Simulation summary

## In4Ga4SiP5Sb2 [Cm], close pair
hybrid DFT (HSE06) results
computed HOMO-LUMO energy gap ΔE$_{HL}$: 0.000 eV

## CuSc$_{2}$Se [No. 11], selenium-site nitrogen (NSe), 1 in 8
HSEsol results
density of states N(E) averaged over approximately E$_{F}$ ± 0.4 eV: 0.467 states/eV per atom

## Sn$_{3}$Sr$_{9}$O$_{2}$ [No. 164], strontium-site calcium (CaSr) (14-fold site), 11.1% Ca
hybrid DFT (HSE06) results
lattice parameter along the a axis: 7.349 Å
c lattice constant: 9.009 Å
avg. dopant–NN distance (2 neighbors): 2.440 Å
relative change in mean atomic volume: -1.951 %

## ordered In$_{0.8}$Ga$_{0.2}$N [No. 44]
PET-OMAD-S+D3(BJ) (machine-learned potential) results
volume: 14.3 A^3/atom

## ordered Sn$_{0.5}$Ge$_{0.25}$Si$_{0.25}$ [No. 8], neutral interstitial oxygen atom (O$_{i}$), 24-atom cell
DFT (r2SCAN) results
remark: doubtful: the average over energy may be far from the value at the Fermi level itself, and can even change the other way
density of states N(E) averaged over approximately E$_{F}$ ± 0.4 eV: 0.033 states/eV per atom

## Ti3VCN3 [R3m], (11-20) surface, 4.4 Å film
HSEsol results
E$_{vac}$ − E$_{F}$: 3.49 eV

## NiPd$_{3}$Zr$_{3}$As$_{4}$ [No. 6], neutral vacant palladium site (VPd) (next to 4 As), 33-atom cell
DFT (PBEsol) results
density of states N(E) averaged over approximately E$_{F}$ ± 0.4 eV: 0.331 states/eV per atom

## ZnPd$_{4}$Sc$_{2}$Y (11-20) [No. 166], 9.1 Å film
DFT (r2SCAN) results
computed VBM–CBM gap: 0.00 eV

## Ag$_{3}$AsS$_{4}$ [No. 31], sulfur-site bromine (BrS) (site 1 of 3), 1 in 16
hybrid DFT (HSE06) results
energy of substitution: 0.11 eV

## ordered Hf$_{0.5}$Zr$_{0.5}$ [No. 187], under +3% of biaxial strain in the (0001) plane
DFT (PBEsol) results
density of states N(E) averaged over approximately E$_{F}$ ± 0.4 eV: 1.029 states/eV per atom

## Ga$_{2}$YLaO$_{6}$ [No. 155]
hybrid DFT (HSE06) results
computed VBM–CBM gap: 5.68 eV

## ordered In$_{0.5}$Al$_{0.5}$As$_{0.5}$Sb$_{0.5}$ (11-20) [No. 156], 4.3 Å film
hybrid DFT (HSE06) results
mean nearest-neighbor separation: 2.537 Å
distance between the top and bottom atomic planes of the slab: 3.159 Å
separation of the closest pair of atoms: 2.408 Å

## Zn2Au10Ga9Sb9 [Cm], middle pair
DFT (r2SCAN) results
remark: doubtful: the reference from which the result counts may be unsound
binding energy E$_{b}$ of the defect pair (negative for attraction): -0.039 eV

## AlInMg (100) [No. 129], 9.3 Å film
hybrid DFT (HSE06) results
remark: doubtful: it includes the strain energy of another functional's geometry
surface energy: 0.59 J/m^2

## Al$_{2}$MoCr$_{3}$V$_{6}$ [No. 107]
SevenNet-l3i5 (machine-learned potential) results
bulk modulus K: 191 GPa

## Ti$_{3}$Si [No. 223], titanium-site niobium (NbTi), 1 in 24
DFT (r2SCAN) results
density of states N(E) averaged over approximately E$_{F}$ ± 0.4 eV: 1.324 states/eV per atom

## ordered Ta$_{0.2}$Nb$_{0.8}$Mo (110) [No. 123], 9.0 Å film
DFT (PBEsol) results
remark: doubtful
density of states N(E) averaged over approximately E$_{F}$ ± 0.2 eV: 0.900 states/eV per atom

## NiCo$_{2}$Ru$_{2}$Si$_{10}$ (100) [No. 12], 9.1 Å film
DFT (r2SCAN) results
E$_{vac}$ − E$_{F}$: 4.36 eV

## Ir$_{3}$Cr [No. 221], chromium-site arsenic (AsCr), 1 in 8
hybrid DFT (HSE06) results
density of states N(E) averaged over approximately E$_{F}$ ± 0.4 eV: 0.524 states/eV per atom
spin polarization around the Fermi energy: 37.86 %
total spin moment per cell: 10.29 Bohr magnetons
largest atomic spin magnetic moment: 3.027 Bohr magnetons

## AgCr$_{2}$S$_{4}$ [No. 12]
DFT (PBEsol) results
remark: without LO-TO splitting
highest Γ-point phonon frequency: 342 cm-1

## GaAgLa$_{4}$ [No. 124]
DFT (PBEsol) results
density of states N(E) averaged over approximately E$_{F}$ ± 0.4 eV: 1.253 states/eV per atom

## GeSi9C2 [Pmm2], P substituting for Si (site 2 of 9), 1 in 36
DFT (PBEsol) results
energy of substitution: -0.41 eV

## Ge9C [Cm], (010) surface, 3.9 Å film
DFT (PBEsol) results
E$_{vac}$ − E$_{F}$: 4.52 eV

## HfTi3Mn2 [P4/mmm]
rMS-RPBEl results
density of states N(E) averaged over approximately E$_{F}$ ± 0.2 eV: 1.024 states/eV per atom